First-principles data

Task: estimate the LDA result for NaMnF3 (sodium trifluoromanganate) [No. 62].
Answer: calculated minimum vertical gap between the valence and conduction bands 1.99 eV

Task: estimate the r2SCAN result for rhombohedral neodymium aluminum oxide.
Answer: static dielectric constant 23.5
When it is measured, the static permittivity is 22.3 (ceramic, at 10 GHz).